DFT results

Q: What does r2SCAN+rVV10 give for triclinic C₁₈H₃₀CoN₈O₁₀ [P1̄]?
A: The nearest neighbours (Co–O) is 2.09 Å.

Task: estimate the r2SCAN result for tetragonal NiRh₂Pt₉ [P4/mmm].
Answer: nearest neighbours (Ni–Pt) 2.72 Å, nearest neighbours (Pt–Pt) 2.72 Å and nearest neighbours (Rh–Pt) 2.75 Å

Task: estimate the r2SCAN result for orthorhombic La₃IrSn [Pnma].
Answer: nearest neighbours (La–Ir) 2.66 Å and nearest neighbours (La–Sn) 3.41 Å

Q: What does r2SCAN give for Ag5Au4Ge [P4/mmm]?
A: The nearest neighbours (Ag–Ag) is 2.89 Å, the nearest neighbours (Au–Au) is 2.89 Å and the nearest neighbours (Ge–Ge) is 2.89 Å.

Q: What does r2SCAN give for BaYF5 [C2/c]?
A: The nearest neighbours (Y–F) is 2.24 Å and the nearest neighbours (Ba–F) is 2.68 Å.

Task: estimate the r2SCAN result for tetragonal BaV₂P₂ [I4/mmm].
Answer: nearest neighbours (V–P) 2.41 Å and nearest neighbours (Ba–P) 3.36 Å

Task: estimate the r2SCAN+rVV10 result for hexagonal K₆WAs₄ [P6₃mc].
Answer: nearest neighbours (W–As) 2.39 Å and nearest neighbours (K–As) 3.30 Å

Q: What does r2SCAN give for monoclinic CaPd₃B [P2₁/m]?
A: The nearest neighbours (Pd–B) is 2.06 Å and the nearest neighbours (Ca–Pd) is 2.84 Å.

Q: What does r2SCAN give for rhombohedral Hf₂Mn₃Ir [R3̄m]?
A: The nearest neighbours (Mn–Mn) is 2.54 Å, the nearest neighbours (Mn–Ir) is 2.59 Å and the nearest neighbours (Hf–Ir) is 2.98 Å.

Task: estimate the r2SCAN result for La3NiCu2 [Pnma].
Answer: nearest neighbours (Ni–Cu) 2.52 Å and nearest neighbours (La–Ni) 2.76 Å

Task: estimate the r2SCAN result for orthorhombic MnPtGe [Pnma].
Answer: nearest neighbours (Pt–Ge) 2.47 Å and nearest neighbours (Mn–Pt) 2.76 Å

Q: What does r2SCAN+rVV10 give for triclinic KLiSb₂Cl₈ [P1̄]?
A: The nearest neighbours (Sb–Cl) is 2.42 Å, the nearest neighbours (Li–Cl) is 2.47 Å and the nearest neighbours (K–Cl) is 3.04 Å.